Simulation summary

Task: estimate the HISS result for interstitial oxygen in low-density amorphous InGaZnO$_{4}$ (4.75 g/cm³) (where the defect of charge 0 is a peroxide species, first O coordinated to Ga at 1.89 Å and In at 2.15 Å, second to Zn at 2.05 Å and In at 2.22 Å) (remark: a learned potential made the glass; not checked against measurements, and a related check on crystals missed; a single hole may be bound too weakly; one site in one model; includes a lasting rearrangement of the glass; a lower form of another sort isn't counted).
Answer: transition level below conduction band (0/-1) 0.87 eV, transition level below conduction band (-1/-2) 2.27 eV, transition level above valence band (0/-1) 2.59 eV and transition level above valence band (-1/-2) 1.19 eV